Simulation summary

r²SCAN+U gives Al₂VO₅ (Cmcm) a crystallographic density Dx of 3.82 g/cm³ and an energy above the convex hull of competing phases of 41 meV per atom. r2SCAN gives Zr₂Nb₆Mn₉Be₂ (P6̄m2) a crystallographic density Dx of 7.20 g/cm³, an energy above the convex hull of competing phases of 44 meV per atom, a crystal binding energy relative to isolated atoms of 4.62 eV/atom and a density of states at the Fermi energy of 0.84 per eV per atom. r²SCAN+rVV10 predicts that BiRh3S6 (P-1) has a crystallographic density Dx of 6.45 g/cm³ and a crystal binding energy relative to isolated atoms of 4.42 eV/atom. r²SCAN+rVV10 gives AgGaO2 (I-42d) a crystallographic density Dx of 6.52 g/cm³ and a crystal binding energy relative to isolated atoms of 4.34 eV/atom.